Calculated properties

compound	space group	case	theory	theoretical Eg [eV]
Sc4BBi2	I4/mmm, tetragonal	(001) face, 7.5 Å thin film	r²SCAN+SOC	0.00